Computed values

DFT-HSE06 gives Si on C's site next to a vacancy of C in C (space group Fd-3m) (in the lowest form on its migration path) (remark: the same calculation in r2SCAN missed its lab check) a charge-state -2 relaxation volume, Fermi level pinned to the valence band edge of 3.1 Å^3 and an Ω_rel for q = -2 with EF at the conduction-band minimum of 1.4 Å^3.
DFT-r2SCAN gives Si on Al sites at the (211) twin boundary in θ-CuAl2 (substitutional at an Al site 0.7 Å from the GB plane, one solute per 0.74 nm²) (remark: not checked against measurements) a ΔE_seg from a substitutional site in bulk CuAl2 (negative = attractive) of -0.03 eV.
DFT-r2SCAN predicts that the fcc Cu(111) / Y-terminated CrB-type YSi(010) junction (listed from the bottom up, matched at 6:2 surface cells, strained by up to 1.1%, close-packed rows parallel) (remark: an idealized interface) has a lower copper net Bader charge per unit area of -4.4 e/nm² and a net charge per unit area of the upper YSi from Bader analysis of 4.4 e/nm².
DFT-r2SCAN predicts that W at an interstitial site in t-hafnium oxide (remark: the spin is unsure; a lower state may be missing) has an unpaired electron count at charge +6 of 0.0, an unpaired electron count at charge +5 of 1, an unpaired electron count at charge +4 of 0.0 and an unpaired electron count at charge +2 of 0.0.
r2SCAN + Landauer transport gives the symmetric tilt boundary on the (10-13) plane of hcp zirconium, rotation axis [1-210] (remark: this method missed its lab check) a RA of 2.75 fΩ m², a mean electron reflection probability of 61.1 % and an area-normalized Landauer conductance of 0.2224 ×10¹⁵ S/m².
DFT-HSE06 gives Si-site As next to O-site N in α-quartz silica (space group P3221) (charge -1, spin 1/2, about C1 symmetry, nucleus: O with 1 Si at 1.60 Å and 1 As at 1.86 Å, 1.86 Å from the atom with the most spin) (remark: this charge is never the stable one) a ¹⁷O A-tensor eigenvalue of smallest magnitude of -76.1 MHz, a principal component of A(¹⁷O) with the second-largest magnitude of -76.6 MHz, a largest-magnitude principal value of the ¹⁷O hyperfine tensor of -178 MHz and a core spin-polarisation contribution to A_iso(¹⁷O) of 27.1 MHz.
RPBE//rev-vdW-DF2 predicts that the bimolecular step Ru(CH3CH(CH2)CH3)Cl(CO)3_ads + H_ads → RuCl(CO)3_ads + CH3CH(CH3)CH3_ads on the Al-terminated RuAl(100) slab has a ΔE‡ from the separately adsorbed reactants of 1.58 eV.
rev-vdW-DF2 predicts that NH2NH* dissociation into NH2* and NH* on Ir(111) (remark: this method missed its lab check) has an Ea from the adsorbed reactant of 0.65 eV.